Formula & Case & Method & Remark & q$_{Bader}$(attacked P) [e] & Bader effective charge of the departing O atom [e] & Partial charge (Bader) on the molecule's Cl [e] & QTAIM charge of the transferred H atom [e] \\
\hline
borophosphosilicate glass with three B and two P to 14 Si (modelled as Si28B6P4O75) & reaction P-O + HCl → P-Cl + H-O of one molecule with one P-O bond, at one 1.56 Å bond picked as typical, with the attacked P bonded to 4 O, and the leaving O to 1 P and 1 Si at an angle of 147° to the bond, at the transition state & r2SCAN+rVV10 & the glass is a bond-switching model & 3.42 & -1.45 & -0.56 & 0.65 \\